Calculations on the acid dissociation [Ti(C₆H₄O₂)(OH)₂(H₂O)₂] ⇌ [Ti(C₆H₄O₂)(OH)₃(H₂O)]⁻ + H⁺ in water (ligand, in any protonation state: catecholate) with r2SCAN-D4/SMD//B3LYP-D4 with no outer waters and a literature proton hydration energy (remark: the same calculation in ωB97M-V/SMD missed its lab check; the method's mean absolute error on like measurements is 4.0 log units) yield a pKa at 25 °C of 4.4.
With r2SCAN-D4/SMD//B3LYP-D4 with 12 explicit outer waters, we obtain for the ionization of the monoanion [NbOF₂(OH)₂(H₂O)]⁻ to the dianion [NbOF₂(OH)₃]²⁻ and H⁺ in aqueous media (remark: the same calculation in ωB97M-V/SMD missed its lab check; the method's mean absolute error on like measurements is 2.6 log units) a pKa at 25 °C of 5.8.
With r2SCAN-D4/SMD//B3LYP-D4 with no outer waters and a literature proton hydration energy, we obtain for the aqueous equilibrium [NbOF(OH)2(H2O)2] ⇌ [NbOF(OH)3(H2O)]⁻ + H⁺ (remark: the same calculation in ωB97M-V/SMD missed its lab check; the method's mean absolute error on like measurements is 4.0 log units) a pKa at 25 °C of 5.6.
Calculations on the ionization of the monoanion [Ir(OH)₄(H₂O)₂]⁻ to the dianion [Ir(OH)₅(H₂O)]²⁻ and H⁺ in aqueous media with PBE0-D3(BJ)/SMD//B3LYP-D4 with no outer waters and a literature proton hydration energy (remark: the same calculation in ωB97M-V/SMD missed its lab check; the method's mean absolute error on like measurements is 4.1 log units) yield a pKa at 25 °C of 16.1.
Calculations on the aqueous equilibrium [CrO2(OH)2] ⇌ [CrO3(OH)]⁻ + H⁺ with ωB97M-V/C-PCM//B3LYP-D4 with no outer waters and a literature proton hydration energy (remark: the same calculation in ωB97M-V/SMD missed its lab check) yield a pKa at 25 °C of -4.2.
Calculations on the aqueous equilibrium [Zn(C2H7O7P2)(H2O)4]⁺ ⇌ [Zn(C2H6O7P2)(H2O)4] + H⁺ (ligand, in any protonation state: 1-hydroxyethane-1,1-diphosphonate) with ωB97M-V/SMD//B3LYP-D4 with 12 explicit outer waters (remark: this method missed its lab check; the method's mean absolute error on like measurements is 1.6 log units) yield a pKa at 25 °C of 2.3 and a standard Gibbs energy of reaction at 25 °C of 13.4 kJ/mol.
Calculations on the formation of [OsO₄(OH)]⁻ from [OsO₄] and H₂O in aqueous solution with release of H⁺ with r2SCAN-D4/SMD//B3LYP-D4 with 12 explicit outer waters (remark: the same calculation in ωB97M-V/SMD missed its lab check; the method's mean absolute error on like measurements is 2.6 log units; a relaxation didn't converge) yield a pKa at 25 °C of 9.6.
With PBE0-D3(BJ)/SMD//B3LYP-D4 with no outer waters and a literature proton hydration energy, we obtain for the acid dissociation [Te(OH)₆] ⇌ [TeO(OH)₅]⁻ + H⁺ in water (remark: the same calculation in ωB97M-V/SMD missed its lab check; the method's mean absolute error on like measurements is 4.1 log units) a pKa at 25 °C of 10.0.
Calculations on the aqueous equilibrium [Cu(C3H2O4)(H2O)2]⁻ ⇌ [Cu(C3H2O4)(OH)]²⁻ + H2O + H⁺ (ligand, in any protonation state: malonate) with r2SCAN-D4/SMD//B3LYP-D4 with 12 explicit outer waters (remark: the same calculation in ωB97M-V/SMD missed its lab check; the method's mean absolute error on like measurements is 2.6 log units) yield a pKa at 25 °C of 8.2.
With r2SCAN-D4/SMD//B3LYP-D4 with no outer waters and a literature proton hydration energy, we obtain for [Cu(HSO₄)(H₂O)₅]⁺(aq) = [Cu(SO₄)(H₂O)₅](aq) + H⁺(aq) (ligand, in any protonation state: sulfate) (remark: the same calculation in ωB97M-V/SMD missed its lab check; the method's mean absolute error on like measurements is 4.0 log units) a pKa at 25 °C of -2.5.
With r2SCAN-D4/SMD//B3LYP-D4 with 12 explicit outer waters, we obtain for the acid dissociation [TaF₂(OH)₃(H₂O)] ⇌ [TaF₂(OH)₄]⁻ + H⁺ in water (remark: the same calculation in ωB97M-V/SMD missed its lab check; the method's mean absolute error on like measurements is 2.6 log units) a pKa at 25 °C of 4.3.
Calculations on the formation of [Si(C₂H₄NO₂)₂(OH)₃]⁻ from [Si(C₂H₄NO₂)₂(OH)₂] and H₂O in aqueous solution with release of H⁺ (ligand, in any protonation state: glycinate) with ωB97M-V/SMD//B3LYP-D4 with 12 explicit outer waters plus a DLPNO-CCSD(T) correction found without them (remark: the same calculation in ωB97M-V/SMD missed its lab check; the method's mean absolute error on like measurements is 1.9 log units) yield a pKa at 25 °C of 14.8.
Calculations on the reaction [Cr(H₂O)₆]²⁺ ⇌ [Cr(OH)(H₂O)₄]⁺ + H₂O + H⁺ in aqueous solution with ωB97M-V/SMD//B3LYP-D4 with 12 explicit outer waters (remark: this method missed its lab check; the method's mean absolute error on like measurements is 1.6 log units) yield a pKa at 25 °C of 6.3 and a standard Gibbs energy of reaction at 25 °C of 36.0 kJ/mol.
With ωB97M-V/SMD//B3LYP-D4 with 12 explicit outer waters, we obtain for the deprotonation of aqueous C₄H₅O₄⁻ to give C₄H₄O₄²⁻ and H⁺ (ligand, in any protonation state: succinate) (remark: the method's mean absolute error on like measurements is 1.1 log units) a pKa at 25 °C of 4.6 and a standard Gibbs energy of reaction at 25 °C of 26.5 kJ/mol.
With PBE0-D3(BJ)/SMD//B3LYP-D4 with no outer waters and a literature proton hydration energy, we obtain for the ionization of the monoanion [CrF₄(H₂O)₂]⁻ to the dianion [CrF₄(OH)(H₂O)]²⁻ and H⁺ in aqueous media (remark: the same calculation in ωB97M-V/SMD missed its lab check; the method's mean absolute error on like measurements is 4.1 log units) a pKa at 25 °C of 14.7.
With PBE0-D3(BJ)/SMD//B3LYP-D4 with no outer waters and a literature proton hydration energy, we obtain for the aqueous equilibrium [Au(NH3)3(H2O)]³⁺ ⇌ [Au(NH3)3(OH)]²⁺ + H⁺ (remark: the same calculation in ωB97M-V/SMD missed its lab check; the method's mean absolute error on like measurements is 4.1 log units) a pKa at 25 °C of -9.3.
Calculations on the aqueous equilibrium [ZrCl(OH)(H2O)6]²⁺ ⇌ [ZrCl(OH)2(H2O)3]⁺ + 2 H2O + H⁺ with DLPNO-CCSD(T)/CBS//B3LYP-D4 plus ωB97M-V/SMD solvation with no outer waters and a literature proton hydration energy (remark: the same calculation in ωB97M-V/SMD missed its lab check; the method's mean absolute error on like measurements is 4.4 log units) yield a pKa at 25 °C of -6.0.
With ωB97M-V/SMD//B3LYP-D4 with 12 explicit outer waters plus a DLPNO-CCSD(T) correction found without them, we obtain for the ionization of the monoanion [BF(OH)₃]⁻ to the dianion [BOF(OH)₂]²⁻ and H⁺ in aqueous media (remark: the same calculation in ωB97M-V/SMD missed its lab check; the method's mean absolute error on like measurements is 1.9 log units) a pKa at 25 °C of 18.7.
Calculations on the aqueous equilibrium [WO2F(OH)2(H2O)]⁻ ⇌ [WO3F(OH)]²⁻ + H2O + H⁺ with PBE0-D3(BJ)/SMD//B3LYP-D4 with no outer waters and a literature proton hydration energy (remark: the same calculation in ωB97M-V/SMD missed its lab check; the method's mean absolute error on like measurements is 4.1 log units) yield a pKa at 25 °C of 10.6.
With ωB97M-V/SMD//B3LYP-D4 with 12 explicit outer waters, we obtain for the aqueous equilibrium [Zr(OH)5(H2O)]⁻ ⇌ [Zr(OH)6]²⁻ + H⁺ (remark: this method missed its lab check; the method's mean absolute error on like measurements is 1.6 log units) a pKa at 25 °C of 10.2 and a standard Gibbs energy of reaction at 25 °C of 58.5 kJ/mol.
Calculations on the reaction [Si(C₂O₄)(OH)₃]⁻ + H₂O ⇌ [Si(C₂O₄)(OH)₄]²⁻ + H⁺ in aqueous solution (ligand, in any protonation state: oxalate) with PBE0-D3(BJ)/SMD//B3LYP-D4 with no outer waters and a literature proton hydration energy (remark: the same calculation in ωB97M-V/SMD missed its lab check; the method's mean absolute error on like measurements is 4.1 log units) yield a pKa at 25 °C of 16.0.
With ωB97M-V/SMD//B3LYP-D4 with no outer waters and a literature proton hydration energy, we obtain for the deprotonation of [Y(HO₂)(H₂O)₆]²⁺ in water to give [Y(HO₂)(OH)(H₂O)₅]⁺ and H⁺ (ligand, in any protonation state: peroxide) (remark: this method missed its lab check; the method's mean absolute error on like measurements is 4.1 log units) a pKa at 25 °C of 8.2 and a standard Gibbs energy of reaction at 25 °C of 46.7 kJ/mol.
With DLPNO-CCSD(T)/CBS//B3LYP-D4 plus ωB97M-V/SMD solvation with no outer waters and a literature proton hydration energy, we obtain for C₃H₄O₄(aq) ⇌ H⁺(aq) + C₃H₃O₄⁻(aq) (ligand, in any protonation state: malonate) (remark: the same calculation in ωB97M-V/SMD missed its lab check; the method's mean absolute error on like measurements is 3.2 log units) a pKa at 25 °C of 2.3.
Calculations on [CaF(H₂O)₇]⁺(aq) = [CaF(OH)(H₂O)₆](aq) + H⁺(aq) with LC-ωPBE-D3(BJ)/SMD//B3LYP-D4 with no outer waters and a literature proton hydration energy (remark: the same calculation in ωB97M-V/SMD missed its lab check; the method's mean absolute error on like measurements is 4.1 log units) yield a pKa at 25 °C of 18.3.
Calculations on the reaction [Ce(C₂H₃O₂)(H₂O)₇]²⁺ ⇌ [Ce(C₂H₃O₂)(OH)(H₂O)₅]⁺ + H₂O + H⁺ in aqueous solution (ligand, in any protonation state: acetate) with ωB97M-V/C-PCM//B3LYP-D4 with no outer waters and a literature proton hydration energy (remark: the same calculation in ωB97M-V/SMD missed its lab check) yield a pKa at 25 °C of 4.4.
With LC-ωPBE-D3(BJ)/SMD//B3LYP-D4 with no outer waters and a literature proton hydration energy, we obtain for the reaction C₇H₆NO₄⁺(aq) ⇌ C₇H₅NO₄(aq) + H⁺(aq) (ligand, in any protonation state: dipicolinate) (remark: the same calculation in ωB97M-V/SMD missed its lab check; the method's mean absolute error on like measurements is 3.8 log units) a pKa at 25 °C of -2.3.
Calculations on the aqueous equilibrium H2S ⇌ HS⁻ + H⁺ (ligand, in any protonation state: sulfide) with DLPNO-CCSD(T)/CBS//B3LYP-D4 plus ωB97M-V/SMD solvation with no outer waters and a literature proton hydration energy (remark: the same calculation in ωB97M-V/SMD missed its lab check; the method's mean absolute error on like measurements is 3.2 log units) yield a pKa at 25 °C of 15.1.
With PBE0-D3(BJ)/SMD//B3LYP-D4 with 12 explicit outer waters, we obtain for the aqueous equilibrium C6H21N4³⁺ ⇌ C6H20N4²⁺ + H⁺ (ligand, in any protonation state: triethylenetetramine) (remark: the method's mean absolute error on like measurements is 1.6 log units) a pKa at 25 °C of 7.9.
Calculations on [Ru(NH₃)(H₂O)₅]3+ = [Ru(NH₃)(OH)(H₂O)₄]2+ + H+ (aqueous) with r2SCAN-D4/SMD//B3LYP-D4 with 12 explicit outer waters (remark: the same calculation in ωB97M-V/SMD missed its lab check; the method's mean absolute error on like measurements is 2.6 log units) yield a pKa at 25 °C of 1.2.
Calculations on the aqueous equilibrium HBr ⇌ Br⁻ + H⁺ with ωB97M-V/SMD//B3LYP-D4 with no outer waters and a literature proton hydration energy (remark: this method missed its lab check; the method's mean absolute error on like measurements is 3.0 log units) yield a pKa at 25 °C of -6.2 and a standard Gibbs energy of reaction at 25 °C of -35.1 kJ/mol.
Calculations on the deprotonation of [CeCl(H₂O)₇]²⁺ in water to give [CeCl(OH)(H₂O)₆]⁺ and H⁺ with PBE0-D3(BJ)/SMD//B3LYP-D4 with 12 explicit outer waters (remark: the same calculation in ωB97M-V/SMD missed its lab check; the method's mean absolute error on like measurements is 2.2 log units) yield a pKa at 25 °C of 8.2.
With ωB97M-V/SMD//B3LYP-D4 with 12 explicit outer waters, we obtain for the deprotonation of [V(H₂O)₆]²⁺ in water to give [V(OH)(H₂O)₅]⁺ and H⁺ (remark: this method missed its lab check; the method's mean absolute error on like measurements is 1.6 log units) a pKa at 25 °C of 8.3 and a standard Gibbs energy of reaction at 25 °C of 47.7 kJ/mol.